DFT results

r²SCAN gives S4Y3 (I4/mmm, No. 139) an E_form of -2.35 eV per atom.
r²SCAN predicts that RbTl2PuF6 (P21/c) has an E_form of -2.96 eV per atom.
r2SCAN+U+rVV10 gives dittmarite-type NH4CoPO4·H2O an E_form of -1.34 eV per atom.
r²SCAN gives LiBaGaAs2 (C2/m) an E_form of -0.95 eV per atom.
r2SCAN+rVV10 predicts that C22H18Cl2N2Pd (P-1, No. 2) has an E_form of -0.05 eV per atom.
r²SCAN predicts that AlInY2Zn (P2_1/m, No. 11) has an E_form of -0.48 eV per atom.
r²SCAN gives AuInNb6 (Pm-3, No. 200) an E_form of -0.08 eV per atom.
r2SCAN+rVV10 gives Na2PaPuSe4 (P2/m) an E_form of -1.64 eV per atom.